Simulation summary

When Ga3Nb6N2 (P-31m) is calculated with r²SCAN, the ρ is 7.96 g/cm3, the energy above the lowest-energy combination of other phases is 186 meV/atom, the cohesive energy is 5.75 eV/atom and the DOS at E_F is 0.45 per eV per atom.
When V6CN2 (P312) is calculated with r2SCAN+rVV10, the ρ is 6.13 g/cm3, the energy above the lowest-energy combination of other phases is -5 meV/atom, the cohesive energy is 6.18 eV/atom and the DOS at E_F is 0.46 per eV per atom.
When TiZrCdCaO6 (P42) is calculated with r²SCAN, the ρ is 5.38 g/cm3 and the cohesive energy is 6.12 eV/atom.
We ran r²SCAN on PaLiN2 (P2/m) and found that its ρ is 7.43 g/cm3, its energy above the lowest-energy combination of other phases is 152 meV/atom and its cohesive energy is 5.81 eV/atom.
When YO (R-3m) is calculated with r²SCAN, the ρ is 4.82 g/cm3, the energy above the lowest-energy combination of other phases is 88 meV/atom, the cohesive energy is 6.62 eV/atom and the DOS at E_F is 0.18 per eV per atom.
We ran r²SCAN on Ti3MgN (Pm-3m) and found that its ρ is 4.14 g/cm3, its energy above the lowest-energy combination of other phases is 97 meV/atom, its cohesive energy is 4.89 eV/atom and its DOS at E_F is 0.59 per eV per atom.
When Ba3ThN2Br (R3m) is calculated with r2SCAN+rVV10, the ρ is 6.23 g/cm3, the energy above the lowest-energy combination of other phases is 213 meV/atom, the cohesive energy is 4.63 eV/atom and the DOS at E_F is 0.13 per eV per atom.
When rock salt ZrN is calculated with r²SCAN, the ρ is 7.25 g/cm3, the energy above the lowest-energy combination of other phases is 16 meV/atom, the cohesive energy is 7.18 eV/atom and the DOS at E_F is 0.32 per eV per atom. In experiments on ZrN (Fm-3m), the density is 7.09 g/cm³ (fcc) and the cohesive energy is 7.25 eV per atom (NaCl type).
We ran r²SCAN on PaYC2 (I41/amd) and found that its ρ is 8.57 g/cm3, its energy above the lowest-energy combination of other phases is -45 meV/atom, its cohesive energy is 7.01 eV/atom and its DOS at E_F is 0.13 per eV per atom.
When Zr3Te (I-4) is calculated with r²SCAN, the ρ is 7.25 g/cm3, the energy above the lowest-energy combination of other phases is -20 meV/atom, the cohesive energy is 5.41 eV/atom and the DOS at E_F is 0.70 per eV per atom.
When AlHf (R-3m) is calculated with r²SCAN, the ρ is 9.24 g/cm3, the energy above the lowest-energy combination of other phases is 1 meV/atom, the cohesive energy is 5.45 eV/atom and the DOS at E_F is 0.33 per eV per atom. In experiments on AlHf (Bf type, Cmcm), the density is 8.97 g/cm³ (powder, directly measured density).
We ran r²SCAN on Al2Co7Fe11 (P4/mmm) and found that its ρ is 7.81 g/cm3, its energy above the lowest-energy combination of other phases is 16 meV/atom, its cohesive energy is 4.80 eV/atom and its DOS at E_F is 0.35 per eV per atom.
We ran r²SCAN on LaY2BiTa2O12 (P2/c) and found that its ρ is 7.60 g/cm3, its energy above the lowest-energy combination of other phases is 13 meV/atom and its cohesive energy is 6.67 eV/atom.
When Pt3Ge2 (Cmcm) is calculated with r²SCAN, the ρ is 14.99 g/cm3, the energy above the lowest-energy combination of other phases is 10 meV/atom, the cohesive energy is 5.40 eV/atom and the DOS at E_F is 0.36 per eV per atom.
When Ti3CN (R3m) is calculated with r2SCAN+rVV10, the ρ is 4.90 g/cm3, the cohesive energy is 6.76 eV/atom and the DOS at E_F is 0.446 per eV per atom.